Calculated properties

Within rev-vdW-DF2, SiCl2N(CH3)2 adsorbed on Ni-terminated δ-Ni2Si(100) (axes b < a < c) is found to have a Bader charge on the adsorbate (net) of 0.02 e, an adsorption-induced work function change at a coverage of one adsorbate per 1.05 nm² of -0.22 eV and a highest harmonic wavenumber of the adsorbate of 3010 cm⁻¹.
the dissociation of adsorbed HBr into adsorbed Br and H on Mo(110) with 8.0 preadsorbed N atoms per nm² (lateral cell area: 1.12 nm²) was studied in harmonic transition-state theory on optB88-vdW//rev-vdW-DF2 (remark: the same calculation in rev-vdW-DF2 missed its lab check on clean surfaces' barriers; the layer rearranges into a higher form than its reference, and a lower one may exist; the barrier may be far too high, as the top wasn't joined to the reactant; any barrier to entering the layer is left out; no saddle, as the path falls straight to the products), where its log10 γ (reaction probability per gas-phase collision with the surface, no blocking by the layer, 300 °C) equals -3.1.